crystal & symmetry & system & method & remark & result \\
\hline
Ta$_2$Co$_3$Ag$_2$ & R3m & - & MACE-MPA-0 (machine-learned potential) & without LO-TO splitting & highest-frequency Γ mode without LO–TO splitting 179 cm⁻¹ \\
Hf$_2$Sn$_3$S$_4$Se$_6$ & P3m1 & - & HSE06+D3(BJ) & - & theoretical band gap E$_g$ 1.14 eV \\
TiCrP & P$\bar{6}$2m & +0.8% equibiaxial strain in (0001) & PBEsol+DMFT & - & largest lasting magnetic moment of any d shell in the paramagnetic regime 0.265 Bohr magnetons; largest instantaneous d-shell magnetic moment 1.926 Bohr magnetons; ratio of the quasiparticle effective mass to the band mass 1.281 \\
Zr$_3$S$_2$Te$_2$Se$_2$ & P1 & P1 ordered phase, 67% dissimilar pairs & rev-vdW-DF2 & - & volume 26.5 Å³/atom \\
FeAg$_8$ & I4/mmm & - & BEEF-vdW & - & DOS within ~0.2 eV of E$_F$ 0.655 states/eV per atom; electron spin polarization in an energy window around E$_F$ -58.96 %; largest single-site spin moment (m$_{max}$) 2.995 Bohr magnetons \\
Cs$_2$SiS$_3$ & C2/m & - & GGA-PBEsol & - & elastic Debye temperature θ$_D$ 152.2 K \\
AuSnSb & P4/nmm & - & RPA@r²SCAN & - & configurational energy (F$\bar{4}$3m ordering taken as zero) 17.29 meV/atom \\
LiHfRhGe & F-43m & - & LDA & - & Hill-averaged shear modulus G$_H$ 79.08 GPa; isotropic Young's modulus in the Voigt–Reuss–Hill (VRH) scheme 204.7 GPa; stiffness matrix element C11 226.4 GPa; stiffness matrix element C12 135.7 GPa; stiffness matrix element C44 114.7 GPa \\